{"formula": "Ba2LaNdN2", "sg": "P4mm", "xc": "DFT-HSE06", "remark": "doubtful: it includes the strain energy of another functional's geometry", "energy of mixing from BaLaN and BaNdN in the P4/nmm structure [meV/atom]": -12.94}